Calculated properties

Formula & Symmetry & System & Functional & Remark & Result \\
\hline
Pt2Ni2Cu2Al9 & #156 & neutral interstitial Ni (Ni_{i}), 45-atom supercell, referenced to the pure elements & r2SCAN & - & formation energy -0.31 eV \\
WMo2S3Te3 & #8 & two-dimensional structure, 1L & LDA & doubtful & ionization energy 6.01 eV \\
Sr3Au2Sn2 & #12 & - & r2SCAN & - & lattice constant a 11.92 Å; lattice constant b 4.753 Å; lattice constant c 8.081 Å \\
FePdNi4 & #12 & (110) surface plane, 9.6-Å-thick slab & PBEsol & - & work function 4.82 eV \\
Sc3Ir2In3 & - & (10-10)-cut slab, film thickness ~13 Å, plane indexed on the ordered lattice, Y replacing the outermost Sc atoms & HSE06 & - & work function 3.10 eV \\
D022 niobium trialuminide & - & vanadium substituting for Al (site 2 of 2), 1 in every 27 substituted & HSEsol & - & density of states within about 0.4 eV of the Fermi level 0.147 states/eV per atom; spin polarisation near the Fermi level 41.86 %; net spin moment of the cell 1.831 μB; largest spin moment on one atom 2.085 μB \\
Ta2NbP & #63 & (010) surface plane, 14.4-Å-thick slab & mBEEF & - & work function 4.39 eV \\
GeSeS & Pc & - & LDA & - & hole mass (harmonic mean over directions) 0.513 m_e \\
NbV4In & #216 & neutral In vacancy (Vac_{In}), 24-atom supercell & r²SCAN-L & doubtful: the average over energy may be far from the value at the Fermi level itself, and can even change the other way & density of states within about 0.4 eV of the Fermi level 1.324 states/eV per atom \\
HfIrCoAl & F-43m & (110) surface, 4.3 Å film & r2SCAN & doubtful & work function 4.12 eV \\
TaTi5Fe2 & #115 & - & MACE-MPA-0 (machine-learned potential) & - & shear modulus (Hill average) 29.25 GPa; Young's modulus (Hill average) 81.58 GPa; highest zone-centre vibration of the computed cell 260.9 cm⁻¹; Poisson's ratio (Hill average) 0.395; longitudinal speed of sound in a polycrystal 4.796 km/s; transverse speed of sound in a polycrystal 2.002 km/s \\
Chevrel phase CaMo6S8 & - & - & HSE06 & - & density of states within about 0.4 eV of the Fermi level 0.420 states/eV per atom \\